{"compound": "short-circuited Mo(110)/wurtzite Al0.67Sc0.33N(0001)/Mo(110) capacitor", "system": "8 cation planes thick, ordered alloy with zigzag chains of the rarer cation, bcc Mo strained to fit the film, single domain, with 1/3 O added for each outermost cation at its top interface, polarized toward the top interface", "method": "r²SCAN+rVV10", "remark": "not checked against measurements; an interface reacted", "out-of-plane polarisation at the film centre normalised to the bulk value [%]": 101}
{"compound": "CH3OH adsorbate on Ir(211) precovered with acetylacetonate (acac) at an areal density of 1.6 nm⁻²", "system": "1.82 nm² cell, acac: acetylacetonate", "method": "rev-vdW-DF2", "remark": "this method missed its lab check on clean surfaces; the layer has a lower arrangement that the search missed; the search may have missed a lower arrangement of the layer", "adsorption energy (negative values indicate binding) [eV]": -1.09}